Calculated properties

* BaBi4KO12Sr2 in No. 1: DFT-r2SCAN least plasma energy over polarisations 2.01 eV, ratio of the second-greatest to the greatest of the three principal plasma energies 0.94, share of sunlight that a flat surface absorbs 72 %, transmittance of daylight through a film 10 nm thick 84 %, plasmonic quality −ε1/ε2 at 633 nm 0.00, reflectance at 633 nm 8 %
* Bi2F12Hg4Ta in No. 1, wavelength: 633, thickness: 10: r2SCAN+rVV10 least plasma energy over polarisations 0.00 eV, ratio of the second-greatest to the greatest of the three principal plasma energies 0.51, width of the clear window above the lowest plasmon 2.29 eV, reflectance at 633 nm 45 %, plasmonic quality −ε1/ε2 at 633 nm 0.16, lightness L* 72
* Ag3O5Rb12 in No. 150: r2SCAN+rVV10 least plasma energy over polarisations 0.02 eV, ratio of the second-greatest to the greatest of the three principal plasma energies 1, share of sunlight that a flat surface absorbs 61 %, transmittance of daylight through a film 10 nm thick 93 %, plasmonic quality −ε1/ε2 at 633 nm 0.00, reflectance at 633 nm 10 %
* SrNiH3 in P63/mmc: DFT-r2SCAN least plasma energy over polarisations 2.36 eV, ratio of the second-greatest to the greatest of the three principal plasma energies 0.58, share of sunlight that a flat surface absorbs 60 %, transmittance of daylight through a film 10 nm thick 60 %, plasmonic quality −ε1/ε2 at 633 nm 0.00, reflectance at 633 nm 21 %
* Ho2Fe3Si5 in P4/mnc, wavelength: 250, thickness: 10: DFT-r2SCAN least plasma energy over polarisations 0.97 eV, ratio of the second-greatest to the greatest of the three principal plasma energies 0.57, reflectance at 250 nm 43 %, plasmonic quality −ε1/ε2 at 250 nm 0.00, lightness L* 76, redness a* 1
* Hf3N16Sc8ZnZr4 in No. 160: DFT-r2SCAN least plasma energy over polarisations 4.20 eV, ratio of the second-greatest to the greatest of the three principal plasma energies 1, share of sunlight that a flat surface absorbs 40 %, transmittance of daylight through a film 10 nm thick 91 %, plasmonic quality −ε1/ε2 at 633 nm 1.77, reflectance at 633 nm 63 %
* BaFS in No. 129: DFT-r2SCAN least plasma energy over polarisations 0.06 eV, ratio of the second-greatest to the greatest of the three principal plasma energies 1, share of sunlight that a flat surface absorbs 37 %, transmittance of daylight through a film 10 nm thick 96 %, plasmonic quality −ε1/ε2 at 633 nm 6.28, reflectance at 633 nm 66 %
* Ge2SbO6 in P42/mnm: DFT-r2SCAN least plasma energy over polarisations 2.12 eV, ratio of the second-greatest to the greatest of the three principal plasma energies 1, share of sunlight that a flat surface absorbs 74 %, transmittance of daylight through a film 10 nm thick 81 %, plasmonic quality −ε1/ε2 at 633 nm 0.00, reflectance at 633 nm 16 %
* Li3MgS8 in No. 148, wavelength: 633, thickness: 10: DFT-r2SCAN least plasma energy over polarisations 1.40 eV, ratio of the second-greatest to the greatest of the three principal plasma energies 1, width of the clear window above the lowest plasmon 1.05 eV, reflectance at 633 nm 7 %, plasmonic quality −ε1/ε2 at 633 nm 0.00, lightness L* 41
* LiHf3N4 in Pm-3m: DFT-r2SCAN least plasma energy over polarisations 5.38 eV, ratio of the second-greatest to the greatest of the three principal plasma energies 1, share of sunlight that a flat surface absorbs 46 %, transmittance of daylight through a film 200 nm thick 33 %, plasmonic quality −ε1/ε2 at 555 nm 0.00, reflectance at 555 nm 8 %
* Hg4Nb3O10Sr2 in No. 65: r2SCAN+rVV10 least plasma energy over polarisations 0.13 eV, ratio of the second-greatest to the greatest of the three principal plasma energies 0.72, share of sunlight that a flat surface absorbs 64 %, transmittance of daylight through a film 10 nm thick 57 %, plasmonic quality −ε1/ε2 at 633 nm 0.00, reflectance at 633 nm 38 %
* K2O5Ta2 in No. 131: DFT-r2SCAN least plasma energy over polarisations 2.11 eV, ratio of the second-greatest to the greatest of the three principal plasma energies 1, share of sunlight that a flat surface absorbs 54 %, transmittance of daylight through a film 10 nm thick 94 %, plasmonic quality −ε1/ε2 at 633 nm 0.00, reflectance at 633 nm 50 %
* BaFSr in No. 129: DFT-r2SCAN least plasma energy over polarisations 0.73 eV, ratio of the second-greatest to the greatest of the three principal plasma energies 1, share of sunlight that a flat surface absorbs 51 %, transmittance of daylight through a film 10 nm thick 66 %, plasmonic quality −ε1/ε2 at 633 nm 0.77, reflectance at 633 nm 49 %
* NbTeSe4 in P21/c, wavelength: 633, thickness: 10: DFT-r2SCAN least plasma energy over polarisations 0.56 eV, ratio of the second-greatest to the greatest of the three principal plasma energies 0.95, reflectance at 633 nm 27 %, plasmonic quality −ε1/ε2 at 633 nm 0.00, lightness L* 62, redness a* -5
* Y14Cu2P6S7 in R-3m: DFT-r2SCAN least plasma energy over polarisations 2.62 eV, ratio of the second-greatest to the greatest of the three principal plasma energies 1, share of sunlight that a flat surface absorbs 49 %, transmittance of daylight through a film 10 nm thick 81 %, plasmonic quality −ε1/ε2 at 633 nm 0.09, reflectance at 633 nm 21 %
* HfN4Sc3 in No. 221: DFT-r2SCAN least plasma energy over polarisations 5.09 eV, ratio of the second-greatest to the greatest of the three principal plasma energies 1, share of sunlight that a flat surface absorbs 47 %, transmittance of daylight through a film 200 nm thick 52 %, plasmonic quality −ε1/ε2 at 555 nm 0.00, reflectance at 555 nm 8 %